Calculated properties

r2SCAN with the gap of HSE06, with independent particles run on trigonal Ge2W2Mo3N4Te6S2 [P3, No. 143] finished: maximum principal index of refraction at λ = 1550 nm = 3.61
r2SCAN with the gap of HSE06, with independent particles run on rhombohedral Ga2PtIrNbHfLi2 [R3m, No. 160], gap: HSE06, wavelength: 1550, height: 310 finished: maximum principal index of refraction at λ = 1550 nm = 4.18
r2SCAN+rVV10 with the gap of HSE06, with independent particles run on Ag2Ga2Te3Se [C2] finished: maximum principal index of refraction at λ = 1550 nm = 3.04
r2SCAN with the gap of HSE06, with independent particles run on AgZnScTe3 [R3m] finished: maximum principal index of refraction at λ = 1550 nm = 3.02
r2SCAN+rVV10 with the gap of HSE06, with independent particles run on orthorhombic Sn2Rh3TiZr2Li3Ge [Imm2, No. 44] finished: maximum principal index of refraction at λ = 1550 nm = 4.22
r2SCAN+rVV10 with the gap of HSE06, with independent particles run on LiTiIrSn [F-43m] finished: maximum principal index of refraction at λ = 1550 nm = 4.10
r2SCAN+rVV10 with the gap of HSE06, with independent particles run on 1T-PtS2, gap: HSE06, wavelength: 1550, height: 310 finished: maximum principal index of refraction at λ = 1550 nm = 4.03
r2SCAN with the gap of HSE06, with independent particles run on monoclinic GaZnAgS3 [Cm, No. 8] finished: maximum principal index of refraction at λ = 1550 nm = 2.44
r2SCAN with the gap of HSE06, with independent particles run on InP finished: maximum principal index of refraction at λ = 1550 nm = 3.03
r2SCAN+rVV10 with the gap of HSE06, with independent particles run on Zn12GaAl3Sb8Te10 [P21212] finished: maximum principal index of refraction at λ = 1550 nm = 3.13
r2SCAN with the gap of HSE06, with independent particles run on rhombohedral ScAgGeSe3 [R3m, No. 160] finished: maximum principal index of refraction at λ = 1550 nm = 3.07
r2SCAN with the gap of HSE06, with independent particles run on AgAl2P5 [I-42m] finished: maximum principal index of refraction at λ = 1550 nm = 3.23
r2SCAN with the gap of HSE06, with independent particles run on monoclinic AuAgSb2Te4 [C2/c, No. 15] finished: maximum principal index of refraction at λ = 1550 nm = 4.14
r2SCAN+rVV10 with the gap of HSE06, with independent particles run on WAsS2 [P3] finished: maximum principal index of refraction at λ = 1550 nm = 3.46
r2SCAN with the gap of HSE06, with independent particles run on cubic BeLiSb [F-43m, No. 216] finished: maximum principal index of refraction at λ = 1550 nm = 3.35
r2SCAN+rVV10 with the gap of HSE06, with independent particles run on W4B4Se11S [P-3m1] finished: maximum principal index of refraction at λ = 1550 nm = 3.40
r2SCAN+rVV10 with the gap of HSE06, with independent particles run on orthorhombic ordered ZnAs0.5P0.5 [P212121, No. 19] finished: maximum principal index of refraction at λ = 1550 nm = 3.98
r2SCAN with the gap of HSE06, with independent particles run on tetragonal Ga2AgAsP4 [I-42m, No. 121] finished: maximum principal index of refraction at λ = 1550 nm = 3.56
r2SCAN with the gap of HSE06, with independent particles run on monoclinic HgAg2GeSeS3 [Cm, No. 8] finished: maximum principal index of refraction at λ = 1550 nm = 2.87